Simulation summary

HfAgCuMgTe4 in I-4 was studied in optB88-vdW, where its average electron effective mass equals 0.69 m_e. Within TASK, ordered AgGa0.5Al0.5O2 in P-6m2 is found to have an average electron effective mass of 0.53 m_e. Within DFT-LDA, Cs3RbAu2P2 in Pm is found to have an average electron effective mass of 0.32 m_e. Within HLE17, ThCa2Te4 in Cmmm (remark: doubtful) is found to have an average electron effective mass of 4.42 m_e.